Computed values

crystal & space group & case & theory & remark & result \\
\hline
ordered Ge1.5Si1.5N4 & Pm & neutral N-site vacancy (site 4 of 8), 28-atom supercell & PBE & doubtful & net spin magnetisation per cell 0.126 Bohr magnetons; maximum site-projected spin moment 0.032 Bohr magnetons \\
Ta3TiSi8 (tantalum titanium silicide) & C222 & neutral H at an interstitial site, 24-atom supercell & PBEsol & - & electronic density of states near the Fermi level (within about 0.4 eV) 0.315 states/eV per atom \\
LiAgCl2 & R3m & Mg substituting for Ag, 14.3% Mg & PBEsol & - & unit-cell parameter a 3.966 angstrom; lattice constant c 19.90 angstrom; mean distance between the dopant and its 4 nearest neighbours 2.360 angstrom; volume change per atom -0.491 % \\
SnCuO2 (tin copper oxide) & P4mm & ultrathin sheet, 2-layer slab & PBE+D3(BJ) & - & cleavage energy Ecl 0.39 J/m^2 \\